First-principles data

crystal, system, functional, remark, binding energy (positive if bound) relative to interstitial F 7.2 Å into the Si (Fermi level at the VBM of Si) [eV], binding energy (positive if bound) relative to interstitial F 7.2 Å into the Si (Fermi level at mid-gap of Si) [eV], binding energy (positive if bound) relative to interstitial F 7.2 Å into the Si (Fermi level at the CBM of Si) [eV]
F-decorated O vacancy near the SiO2/Si(001) interface in model 2, 0.8 Å into the Si from interface 1, HSE06, one site in one model; not checked against measurements, 1.42, 1.42, 1.46